Computed values

We ran rev-vdW-DF2 on the sublimation Mn2(C7H12N3)2(C5H5)2(s) → Mn2(C7H12N3)2(C5H5)2(g) (C7H12N3 has SMILES C1CN=C2[N-]CCCN2C1) (molecular crystal, space group P-1, 1 formula unit per primitive cell) (remark: this method missed its lab check on differences between like compounds; the crystal's bond lengths may be wrong, to judge by measurements; this functional's sublimation energies depend on the pseudopotentials) and found that its sublimation energy at 0 K without ZPE is 183.6 kJ/mol, its Δ_subH at 298 K is 177.7 kJ/mol, its static sublimation energy without molecular relaxation is 187.8 kJ/mol and its energy of the gas-phase optimised molecule relative to the isolated molecule in its crystal conformation is -4.2 kJ/mol.
When solid Nd(C2H12B2N)3(thf) (C2H12B2N has SMILES [BH3-][N+]([BH3-])(C)C) (molecular crystal, space group Pca21, 8 formula units per primitive cell, an ordered model of a disordered crystal) is calculated with PBE0-D4//rev-vdW-DF2 (remark: the same calculation in rev-vdW-DF2 missed its lab check on differences between like compounds), the sublimation energy at 0 K without ZPE is 116.2 kJ/mol, the heat of sublimation at 298 K (approximated as static energy − 2RT) is 111.2 kJ/mol and the ΔE_disp (D4 part of the static sublimation energy) is 123.3 kJ/mol.
When the sublimation K4(OSiMe3)4(s) → K4(OSiMe3)4(g) (molecular solid crystallizing in F4̄3c, primitive cell containing 2 formula units) is calculated with r2SCAN+rVV10//rev-vdW-DF2 (remark: the same calculation in rev-vdW-DF2 missed its lab check on differences between like compounds), the sublimation energy at 0 K without ZPE is 194.6 kJ/mol and the Δ_subH at 298 K is 187.5 kJ/mol.
We ran r2SCAN-D4//rev-vdW-DF2 on solid Os(C11H16)(acac)2 (C11H16 has SMILES CC1=CCC2CC1CC=C2C) (molecular crystal, space group C2/c, 4 formula units per primitive cell, hypothetical packing copied from the Ru analogue) (remark: the same calculation in rev-vdW-DF2 missed its lab check on differences between like compounds) and found that its sublimation energy at 0 K without ZPE is 115.7 kJ/mol, its heat of sublimation at 298 K (approximated as static energy − 2RT) is 110.7 kJ/mol and its ΔE_disp (D4 part of the static sublimation energy) is 84.9 kJ/mol.
When the sublimation In2(C2H6NO)2(Et)4(s) → In2(C2H6NO)2(Et)4(g) (C2H6NO has SMILES NCC[O-]) (molecular crystal, P21/c symmetry, primitive-cell Z = 2, hypothetical structure with the Al analogue as template) is calculated with r2SCAN+rVV10//rev-vdW-DF2 (remark: the same calculation in rev-vdW-DF2 missed its lab check on differences between like compounds), the sublimation energy at 0 K without ZPE is 133.2 kJ/mol and the Δ_subH at 298 K is 129.5 kJ/mol.
We ran PBE0-D4//rev-vdW-DF2 on solid Ta(iPr-guan)(C5Me5)(NtBu) (molecular solid crystallizing in P21/c, primitive cell containing 4 formula units) (remark: the same calculation in rev-vdW-DF2 missed its lab check on differences between like compounds) and found that its sublimation energy at 0 K without ZPE is 108.7 kJ/mol, its heat of sublimation at 298 K (approximated as static energy − 2RT) is 103.7 kJ/mol and its ΔE_disp (D4 part of the static sublimation energy) is 132.2 kJ/mol.
We ran rev-vdW-DF2 on solid Ti(C15H21N3Si)(NMe2)2 (C15H21N3Si has SMILES Cc1c(C)c(C)[c-]([Si](C)(C)[N-]c2ncccn2)c1C) (molecular solid crystallizing in P21/c, primitive cell containing 8 formula units) (remark: this method missed its lab check on differences between like compounds; this functional's sublimation energies depend on the pseudopotentials) and found that its sublimation energy at 0 K without ZPE is 136.6 kJ/mol, its heat of sublimation at 298 K (approximated as static energy − 2RT) is 131.7 kJ/mol, its static sublimation energy without molecular relaxation is 146.8 kJ/mol and its energy of the gas-phase optimised molecule relative to the isolated molecule in its crystal conformation is -10.1 kJ/mol.
When the sublimation 1/3 Al3(CH2SiMe3)6H3(s) → AlC8H23Si2(g) (CH2SiMe3 has SMILES C[Si](C)(C)[CH2-]) (molecular crystal, space group P21/c, 4 formula units per primitive cell, an ordered model of a disordered crystal) is calculated with r2SCAN-D4//rev-vdW-DF2 (remark: the same calculation in rev-vdW-DF2 missed its lab check on differences between like compounds), the sublimation energy at 0 K without ZPE is 147.0 kJ/mol and the heat of sublimation at 298 K (approximated as static energy − 2RT) is 142.1 kJ/mol.
We ran rev-vdW-DF2 on the sublimation V2(OiPr)8(s) → V2(OiPr)8(g) (crystal of discrete molecules packed in P1̄, 1 f.u. in the primitive cell) (remark: this method missed its lab check on differences between like compounds; this functional's sublimation energies depend on the pseudopotentials) and found that its sublimation energy at 0 K without ZPE is 148.7 kJ/mol, its Δ_subH at 298 K is 146.2 kJ/mol, its static sublimation energy without molecular relaxation is 153.8 kJ/mol and its energy of the gas-phase optimised molecule relative to the isolated molecule in its crystal conformation is -5.1 kJ/mol.
When solid Ca(dme)(C5H5)2 (molecular crystal, space group Fdd2, 2 formula units per primitive cell) is calculated with PBE0-D4//rev-vdW-DF2 (remark: the same calculation in rev-vdW-DF2 missed its lab check on differences between like compounds), the sublimation energy at 0 K without ZPE is 119.9 kJ/mol, the Δ_subH at 298 K is 113.7 kJ/mol and the ΔE_disp (D4 part of the static sublimation energy) is 98.8 kJ/mol.
We ran r2SCAN+rVV10//rev-vdW-DF2 on the sublimation Hf2(thd)2(OiPr)6(s) → Hf2(thd)2(OiPr)6(g) (molecular crystal, space group P1̄, 1 formula unit per primitive cell, idealized ordered version of a disordered crystal) (remark: the same calculation in rev-vdW-DF2 missed its lab check on differences between like compounds) and found that its sublimation energy at 0 K without ZPE is 204.7 kJ/mol and its Δ_subH at 298 K is 203.0 kJ/mol.
We ran r2SCAN+rVV10//rev-vdW-DF2 on solid MnSn(C12H26N2)(C5H5)(CO)2 (C12H26N2 has SMILES CC([N-]C(C)(C)C)C(C)[N-]C(C)(C)C) (molecular crystal, P21/c, Z = 4 (primitive cell), ordered model of the disordered structure) (remark: the same calculation in rev-vdW-DF2 missed its lab check on differences between like compounds) and found that its sublimation energy at 0 K without ZPE is 150.3 kJ/mol and its heat of sublimation at 298 K (approximated as static energy − 2RT) is 145.3 kJ/mol.